[PBE] LiAgTa2O6 [R3]: formation energy from the elements = -2.41 eV atom⁻¹
[PBEsol] YPtZn [I4mm], +1.5% shear deformation between [001] and [100]: average DOS within approximately ±0.2 eV of the Fermi level = 0.447 states/eV per atom, mean Fermi velocity ⟨vF⟩ = 5.199 10⁵ m/s, E_strained − E_unstrained = 0.395 meV per atom, shear stress σs = 0.463 GPa